Computed values

S-decorated O vacancy near the interface of amorphous SiO2 on amorphous InGaZnO4 (interface model 2), z = 1.3 Å into amorphous InGaZnO4, with z = 0 at interface 2 / DFT-r2SCAN (remark: one site in one model; a lower structure may be missing; the passivant doesn't stay bonded at the defect; an unsure charge correction; its depth differs with its charge; not checked against measurements) / binding energy (positive if bound) relative to a free S atom (Fermi level at the VBM of amorphous InGaZnO4): 6.40 eV